Computed values

compound; symmetry; system; method; remark; relaxed work of separation (both faces together, for the lowest structure found in r2SCAN) [J/m²]
PtSi; Pnma; cleavage along the (001) plane, MnP-type (b shortest, c longest axis), cut through a 0.98 Å interlayer gap, Si-terminated faces, reconstructed 5.61 Å by 7.22 Å cell; RPBE on rescaled r2SCAN geometries; "not checked against measurements; in r2SCAN the structure is unstable, or nearly so, even before it's strained"; 2.17